Calculated properties

According to PBEsol ΔSCF on r2SCAN+rVV10 geometries, a C atom (in a molecule with no bond to the surface; bonded to H, C and N; 1.4 Å below the adsorbate-free surface's top heavy atom) of intact adsorbed imidazole on amorphous SiO2 surface at a coverage of 4.1 Si-CH3 groups per nm² (coverage 0.69 per nm²) (remark: its lab check passed, but had no case like this; one small patch, and a learned potential made the glass) has a C 1s binding energy (referenced to the vacuum level of the adsorbate-free surface, calibrated to one measured line) of 289.89 eV.